First-principles data

Formula, Symmetry, Case, Functional, Remark, Result
Pb7S4Se3, "P1, No. 1", "I at the Se position (I(Se)) (site 2 of 3), 1/6 substitution", DFT-PBEsol, -, cell parameter a 4.280 Å; cell parameter along the b axis 4.280 Å; cell length c 21.22 Å; avg. dopant–NN distance (6 neighbors) 3.144 Å; volumetric strain based on volume per atom 2.136 %
W2B, I4/mcm, "Ga substituting for W, 1 in 16", DFT-r2SCAN, -, cell parameter a 5.568 Å; cell length c 4.728 Å; avg. dopant–NN distance (15 neighbors) 2.770 Å; volumetric strain based on volume per atom -0.417 %
Cd2Sn2P3Sb, "C2, No. 5", -, DFT-r2SCAN, -, cell parameter a 13.32 Å; cell parameter along the b axis 6.061 Å; cell length c 6.122 Å; calculated density 5.086 g/cm^3; mean nearest-neighbour distance 2.576 Å; conventional unit cell angle β 116.6 °
Ti6RuFe, -, "(100) surface slab, ~11 Å thick ({110} of the parent tetragonal lattice)", DFT-PBEsol, -, cell parameter a 4.230 Å; cell parameter along the b axis 13.33 Å; mean nearest-neighbour distance 2.559 Å; thickness excluding van der Waals radii 8.441 Å
MnAsSe4, "P-1, No. 2", -, r²SCAN+rVV10, -, cell parameter a 3.585 Å; cell parameter along the b axis 6.274 Å; cell length c 6.281 Å; calculated density 5.537 g/cm^3; mean nearest-neighbour distance 2.489 Å; avg. distance from Se to its 3 NNs 2.534 Å
BaSr2Pd, "Cmcm, No. 63", -, DFT-r2SCAN, -, cell parameter a 4.342 Å; cell parameter along the b axis 14.47 Å; cell length c 10.67 Å; calculated density 4.151 g/cm^3; mean nearest-neighbour distance 3.195 Å; min. internuclear distance 3.152 Å
V2Te3, "C2/m, No. 12", -, r²SCAN+D3(BJ), -, cell parameter a 14.30 Å; cell parameter along the b axis 3.392 Å; cell length c 11.94 Å; calculated density 6.773 g/cm^3; mean nearest-neighbour distance 2.665 Å; conventional unit cell angle β 124.8 °
NbV4Fe5, P4/mmm, "Co substituting for Fe (14-fold site), 1 in 20", DFT-r2SCAN, doubtful, cell parameter a 2.938 Å; cell length c 15.05 Å; avg. dopant–NN distance (14 neighbors) 2.708 Å; volumetric strain based on volume per atom -0.590 %
Sr2MgPd4Sb3, "P-4m2, No. 115", "Bi at the Sb position (Bi(Sb)) (5-fold site), with 6.67% bismuth", DFT-r2SCAN, -, cell parameter a 4.596 Å; cell length c 10.86 Å; avg. dopant–NN distance (5 neighbors) 2.822 Å; volumetric strain based on volume per atom 0.491 %
BeCd3Te4, I-42m, -, DFT-r2SCAN, -, cell parameter a 6.335 Å; cell length c 12.58 Å
SrPtCuGa2, "Cmme, No. 67", "Sn at the Ga position (Sn(Ga)) (5-fold site), 1/12 substitution", DFT-r2SCAN, -, cell parameter a 6.202 Å; cell parameter along the b axis 6.283 Å; cell length c 10.07 Å; avg. dopant–NN distance (5 neighbors) 2.697 Å; volumetric strain based on volume per atom 1.412 %
ScHf2Rh4Zn, "R-3m, No. 166", "Al at the Zn position (Al(Zn)), 1/4 substitution", DFT-r2SCAN, -, cell parameter a 4.489 Å; cell length c 22.07 Å; avg. dopant–NN distance (14 neighbors) 2.905 Å; volumetric strain based on volume per atom 0.245 %
TiNiP, "Pnma, No. 62", "Pt at the Ni position (Pt(Ni)), 1/8 substitution", DFT-r2SCAN, -, cell parameter a 6.081 Å; cell parameter along the b axis 3.579 Å; cell length c 6.940 Å; avg. dopant–NN distance (4 neighbors) 2.396 Å; volumetric strain based on volume per atom 2.258 %
Cd3PI3, "Pm, No. 6", "Ag at the Cd position (Ag(Cd)) (site 2 of 3), 1/12 substitution", DFT-HSE06, -, cell parameter a 7.330 Å; cell parameter along the b axis 4.490 Å; cell length c 7.852 Å; mean separation between the doped site and its nearest neighbour (NN) 2.539 Å; volumetric strain based on volume per atom -1.099 %
Co8Pt, "I4/mmm, No. 139", -, DFT-r2SCAN, -, cell parameter a 7.598 Å; cell length c 3.562 Å
beta-MoGe2, "I4/mmm, No. 139", "As at the Ge position (As(Ge)), 1/18 substitution", DFT-r2SCAN, -, cell parameter a 3.319 Å; cell length c 8.216 Å; avg. dopant–NN distance (10 neighbors) 2.729 Å; volumetric strain based on volume per atom 0.271 %
BeZn3Te4, I-42m, "As substituting for Te, 1 in 16", DFT-r2SCAN, -, cell parameter a 5.949 Å; cell length c 11.99 Å; avg. dopant–NN distance (4 neighbors) 2.372 Å; volumetric strain based on volume per atom -1.712 %
TiNbC2, "P4/mmm, No. 123", -, DFT-r2SCAN, -, cell parameter a 3.123 Å; cell length c 4.408 Å; calculated density 6.366 g/cm^3; mean nearest-neighbour distance 2.204 Å; min. internuclear distance 2.204 Å
ordered Sr0.25Ca0.75Pt2, "Cm, No. 8", -, DFT-r2SCAN, -, cell parameter a 9.425 Å; cell parameter along the b axis 5.440 Å; cell length c 9.428 Å
SbTe, P-3m1, "Ga substituting for Sb (site 2 of 3), 16.7% Ga", r²SCAN+D3(BJ), -, cell parameter a 4.226 Å; cell length c 24.07 Å; avg. dopant–NN distance (6 neighbors) 2.902 Å; volumetric strain based on volume per atom -3.538 %
FeSb4, "C2, No. 5", "Pt at the Fe position (Pt(Fe)), 1/6 substitution", DFT-r2SCAN, -, cell parameter a 6.074 Å; cell parameter along the b axis 12.33 Å; cell length c 6.603 Å; avg. dopant–NN distance (6 neighbors) 2.706 Å; volumetric strain based on volume per atom 2.329 %
Ag5Bi2O6, P-31m, "Mn substituting for Ag (3-fold site), 1 in 15", DFT-r2SCAN, -, cell parameter a 6.022 Å; cell length c 6.598 Å; avg. dopant–NN distance (3 neighbors) 1.701 Å; volumetric strain based on volume per atom 0.409 %
ordered PtS0.75Se1.25, -, "In at the Pt position (In(Pt)) (site 3 of 4) in a sheet, 1/12 substitution", DFT-r2SCAN, -, cell parameter a 3.626 Å; cell parameter along the b axis 12.66 Å; thickness excluding van der Waals radii 2.990 Å; avg. dopant–NN distance (6 neighbors) 2.711 Å; per-atom area change ΔA/A0 0.056 %
VMnFeCo, "F-43m, No. 216", "Mg at the Mn position (Mg(Mn)), 1/8 substitution", DFT-r2SCAN, doubtful, cell parameter a 5.844 Å; avg. dopant–NN distance (8 neighbors) 2.593 Å; volumetric strain based on volume per atom 1.146 %